DFT results

* ordered BeSe0.375S0.625 (P3m1): HSE06 ΔEf -1.1 eV per atom
* Ca33Mn4SnO38 (R3): r2SCAN+U ΔEf -3.1 eV per atom
* Ga4Ni24FeGe3 (Pm-3m): r2SCAN ΔEf -0.2 eV per atom
* Ti8SnSi15O48 (P1): r2SCANh ΔEf -3.1 eV per atom
* HfTi2N3 (Cmcm): r2SCAN ΔEf -1.9 eV per atom
* silver metagermanate (I4/m): r2SCAN ΔEf -0.9 eV per atom
* LiB6C (Amm2): r2SCAN+rVV10 ΔEf -0.2 eV per atom
* BaZr2Al2O (P4/mmm): r2SCAN ΔEf -1.1 eV per atom
* CuLaSi (P63/mmc): r2SCAN ΔEf -0.7 eV per atom
* ordered Hf0.5Ti0.5Pb (I4/mmm): r2SCAN ΔEf 0.1 eV per atom
* Sc3Te4 (R-3m): r2SCAN+rVV10 ΔEf -1.4 eV per atom
* Hf3NbN4 (I4/mmm): PBEsol ΔEf -1.7 eV per atom
* ZrMgS3 (R-3): r2SCAN+rVV10 ΔEf -1.7 eV per atom
* V3AlO9 (P-6c2): r2SCAN+U ΔEf -2.5 eV per atom
* Hf3Zr7TlC9Sb (P3m1): r2SCAN ΔEf -0.9 eV per atom
* SnTi2N (Pmmn): r2SCAN ΔEf -1.1 eV per atom
* Hf10La6KSe6S20 (C2/m): r2SCAN ΔEf -2.0 eV per atom
* CoNi16Si7O32 (P1): r2SCAN+U ΔEf -1.9 eV per atom
* TaCa2O4F (Pnma): HSE06 ΔEf -3.3 eV per atom
* Cu31SmCa16O64 (P-1): r2SCAN+U ΔEf -1.5 eV per atom
* Hf7Cu6Sr9O20S6 (P2/m): r2SCAN+U ΔEf -2.9 eV per atom
* Zr2InN2 (P4/nmm): r2SCAN ΔEf -1.4 eV per atom
* boron oxide (Pbcn): PBE0 ΔEf -2.5 eV per atom [experimental value: B2O3 (phase not stated): formation enthalpy -1272.8 kJ/mol (298 K)]
* TaZr2LiC2S2 (P63mc), spin-paired calculation: r2SCAN ΔEf -1.3 eV per atom
* W3Al2N6 (P6322): r2SCAN ΔEf -1.0 eV per atom
* Fe4HfSc (P63mc): r2SCAN ΔEf -0.2 eV per atom
* MoTl4O5 (I-4): r2SCAN ΔEf -1.4 eV per atom
* Cu2CaBa2Si2 (R-3m): r2SCAN+rVV10 ΔEf -0.4 eV per atom
* BeMn16Ca7As16 (Pm): r2SCAN ΔEf -0.8 eV per atom
* MgSnP2 (I-42d): r2SCAN ΔEf -0.4 eV per atom
* Sn2Ga7Sc23O48 (P1): HSE06 ΔEf -3.2 eV per atom
* AlV2O5 (Cmcm): r2SCAN+rVV10 ΔEf -2.9 eV per atom